compound, symmetry, system, functional, remark, result
VB3, C2/m, "neutral vanadium vacancy, 24-atom cell, V-rich growth conditions", DFT-LDA, doubtful: it includes the strain energy of another functional's geometry, defect formation energy 5.28 eV
HfN, P63/mmc, "(10-10) surface, 8.1 Å film", DFT (PBEsol), -, surface formation energy 2.38 J m⁻²